Simulation summary

| formula | space group | method | remark | hole mass (harmonic mean over directions) [m_e] |
|---|---|---|---|---|
| O4SiSr2 | Fddd | r2SCAN+D4 | doubtful | 2.180 |
| Cs2CaI4 | I4/mmm | TASK | doubtful | 2.235 |
| AgAuCuPSe4 | I-4 | LAK | - | 0.197 |
| Cd3Mg3SeTe5 | P3m1 | DFT (LDA) | - | 0.280 |
| RbLiGeF6 | P312 | DFT-PBEsol | doubtful | 8.226 |
| LaO6Ra2Ru | Fm-3m | DFT-r2SCAN | not the ground state; doubtful | 2.410 |
| ScInS2 | P63/mmc | mBEEF | - | 0.324 |
| BaBi2O6 | P-31m | mTASK | - | 2.025 |